Calculated properties

formula, space group, method, result
NbCo2Si, Fm-3m, MACE-MPA-0 (machine-learned potential), lowest optical phonon at the zone centre (negative if imaginary) 105.7 cm⁻¹
N8Ta5V3, "Amm2, No. 38", PBEsol, lowest optical phonon at the zone centre (negative if imaginary) 142.6 cm⁻¹
InGaP2, P3m1, r2SCAN, lowest optical phonon at the zone centre (negative if imaginary) 68.97 cm⁻¹
B2Zr3, "P4/mbm, No. 127", PBEsol, lowest optical phonon at the zone centre (negative if imaginary) 100.6 cm⁻¹
Al5O12Y3 garnet, -, SevenNet-0 (machine-learned potential), lowest optical phonon at the zone centre (negative if imaginary) 109.9 cm⁻¹
Pb7S5Se2, R-3m, PET-OMat-S (machine-learned potential), lowest optical phonon at the zone centre (negative if imaginary) 20.72 cm⁻¹
PoSc, "P63/mmc, No. 194", HSE06, lowest optical phonon at the zone centre (negative if imaginary) 72.81 cm⁻¹
Ba2CdO6Se, "Fm-3m, No. 225", PET-OMat-S (machine-learned potential), lowest optical phonon at the zone centre (negative if imaginary) 42.34 cm⁻¹
AgO3Se, "P21/m, No. 11", SevenNet-0 (machine-learned potential), lowest optical phonon at the zone centre (negative if imaginary) -160.1 cm⁻¹
Li4CuBr5, R3m, PET-MAD-S 1.6 (machine-learned potential), lowest optical phonon at the zone centre (negative if imaginary) 21.97 cm⁻¹
CsScSSe, R3m, PBEsol, lowest optical phonon at the zone centre (negative if imaginary) 65.39 cm⁻¹; mean electronic relative permittivity 6.622; long-wavelength refractive index (mean over directions) 2.573; birefringence (extraordinary less ordinary index) -0.297
Y2InGa2P5, I4mm, MACE-MPA-0 (machine-learned potential), lowest optical phonon at the zone centre (negative if imaginary) -155.0 cm⁻¹
CrCuGa2Ir2Mn2, "P-4m2, No. 115", MACE-MPA-0 (machine-learned potential), lowest optical phonon at the zone centre (negative if imaginary) 46.73 cm⁻¹
B3Ca2N6NaSr2, "Fmmm, No. 69", SevenNet-l3i5 (machine-learned potential), lowest optical phonon at the zone centre (negative if imaginary) 62.44 cm⁻¹
BaCdO6Sn2, "R32, No. 155", PBEsol, lowest optical phonon at the zone centre (negative if imaginary) -99.21 cm⁻¹
BeGeNa2S4, "I-4, No. 82", PET-OMat-S (machine-learned potential), lowest optical phonon at the zone centre (negative if imaginary) 86.48 cm⁻¹